Simulation summary

1. Al1 Ga4 In1 N6 (space group P3, no. 143): PET-MAD-S 1.6 (machine-learned potential) ΔH$_f$ -0.73 eV atom⁻¹
2. Cr4GeC2As (space group P-6m2), Si substituting for C, 1 in 8: PBEsol+DMFT largest persistent d-electron local moment in the paramagnet 0.795 μB, maximum short-time (τ = 0) d-shell moment 2.102 μB
3. Mo2N3 (space group Cm), (010) surface, 8.5 Å film: HSE06 computed VBM–CBM gap 0.36 eV
4. Al1 In4 Sb5 (space group I-4m2, no. 119), (100) facet, slab thickness = 4.6 Å: LDA IP 5.00 eV
5. Ba1 P2 Zr1 (space group R-3m, no. 166), (11-20) facet, slab thickness = 5.9 Å: vdW-DF-cx (remark: doubtful: it includes the strain energy of another functional's geometry) surface energy σ 1.20 J m-2
6. Ag2 Cl1 F2 (space group Fddd, no. 70), selenium on the chlorine site, substituted fraction x = 1/6: PBEsol substitution energy 0.88 eV
7. Al1 As3 In5 Sb3 (space group Amm2, no. 38), tin on the arsenic site (next to 6 In), substituted fraction x = 1/12: r2SCAN (remark: doubtful: this method may have relaxed the cell to another structure than the given one) density of states within about 0.4 eV of the Fermi energy 0.358 states/eV per atom
8. CaB2NbO6 (space group R-3), neutral B interstitial, 40-atom cell, from the pure elements: PET-OMAD-S (machine-learned potential) E$_f$ 1.70 eV
9. Ag2 Co1 F7 Sc1 (space group Imma, no. 74), calcium on the scandium site, substituted fraction x = 1/4: HSE06 (remark: not the ground state; doubtful) computed highest occupied to lowest unoccupied eigenvalue gap 0.000 eV
10. C1 Hf2 N7 Zr6 (space group P-1, no. 2), niobium on the zirconium site (site 3 of 3), substituted fraction x = 1/12: r2SCAN density of states within about 0.4 eV of the Fermi energy 0.298 states/eV per atom
11. Pd7 Sn8 (space group P2/m, no. 10): PBEsol atomic volume 19.6 Å³ per atom
12. Ag3Te2 (space group P-421m), (001) surface, 15.4 Å film: BLYP density of states within about 0.2 eV of the Fermi energy 0.716 states/eV per atom
13. O2 Pa1 (space group Fm-3m, no. 225), (110) facet, slab thickness = 5.7 Å: HSE06 computed VBM–CBM gap 0.00 eV
14. Pd5 Se1 (space group P-1, no. 2): LDA atomic volume 14.7 Å³ per atom
15. hexagonal Pd2Ge (space group P-62m): PBEsol ΔH$_f$ -0.59 eV atom⁻¹
16. BaSiSe3 (space group C2/m): HSE06 ΔH$_f$ -1.28 eV atom⁻¹
17. Br2 O1 Rb4 (space group I4/mmm, no. 139): WC computed VBM–CBM gap 0.72 eV
18. Au3 Ba1 Bi3 (space group P6$_3$/m, no. 176), (0001) facet, slab thickness = 4.8 Å: PET-MAD-S 1.6 (machine-learned potential) surface energy σ 0.53 J m-2
19. Ba1 O3 Ti1 (space group C222$_1$, no. 20), bromine on the oxygen site (site 5 of 5), substituted fraction x = 1/18: r2SCAN substitution energy 4.42 eV
20. Ca1 La2 P1 (space group R-3m, no. 166), (11-20) facet, slab thickness = 6.0 Å: HSE06 E$_{vac}$ − E$_F$ 2.65 eV
21. Sn1 Ti2 (space group P6$_3$/mmc, no. 194), hafnium on the titanium site (14-fold site), substituted fraction x = 1/24: r²SCAN+SOC (remark: doubtful: it includes the strain energy of another functional's geometry) substitution energy 0.03 eV
22. Hf1 Ir3 (space group Pm-3m, no. 221): r2SCAN density ρ 20.47 g/cm³, average nearest-neighbor distance ⟨d$_{NN}$⟩ 2.787 Å, average distance d$_{avg}$ from Hf to the 12 nearest atoms 2.788 Å
23. Ba7 Ca1 (space group Fm-3m, no. 225), lanthanum on the calcium site, substituted fraction x = 1/4: r2SCAN substitution energy 0.71 eV
24. FeCo5 (space group P-3m1), (10-10) surface, 6.8 Å film: PBEsol (remark: doubtful: the cells may differ in a second way, such as a distortion that only some of them made, so their differences needn't come from the stated change) density of states within about 0.2 eV of the Fermi energy 1.095 states/eV per atom, electron spin polarization in an energy window around E$_F$ -61.62 %, largest single-site spin moment (m$_{max}$) 2.446 μB
25. Ag1 Au1 Ga6 Ti8 (space group I4/mmm, no. 139): MACE-MPA-0 (machine-learned potential) atomic volume 16.1 Å³ per atom
26. Bi4 S3 Se3 (space group Pmc2$_1$, no. 26), (110) facet, slab thickness = 7.8 Å: HSE06 IP 5.81 eV
27. ZrPtNi2Pd2 (space group Imm2): HISS computed VBM–CBM gap 0.00 eV
28. Mg3 Se4 Zn1 (space group I-42m, no. 121): LDA atomic volume 24.5 Å³ per atom
29. Ga2 La1 Y1 (space group I4/mmm, no. 139): HSE06 density of states within about 0.4 eV of the Fermi energy 0.342 states/eV per atom
30. La1 N6 Y5 (space group C2/m, no. 12), scandium on the lanthanum site, substituted fraction x = 1/4: PBE0 computed max. energy gap near E$_F$ 1.717 eV, computed highest occupied to lowest unoccupied eigenvalue gap 1.717 eV
31. Nb1 Pd3 Zn2 (space group P4/mmm, no. 123), tantalum on the niobium site, substituted fraction x = 1/4: HSE06 substitution energy 0.01 eV
32. Al7 Ca3 Mg2 (space group C2/m, no. 12), mercury on the aluminum site (6-fold site), substituted fraction x = 1/21: HSEsol density of states within about 0.4 eV of the Fermi energy 0.356 states/eV per atom